Calculated properties

Within AM05, GeSn2N4 [P21/m] (-2% strain applied along the [001] axis) is found to have a calculated smallest valence-to-conduction band gap at the same k-point of 0.352 eV.
Within SCAN, ordered Sn0.5Ge0.5O2 [Cmmm] (+0.8% strain applied along the [100] axis) is found to have a calculated smallest valence-to-conduction band gap at the same k-point of 1.099 eV.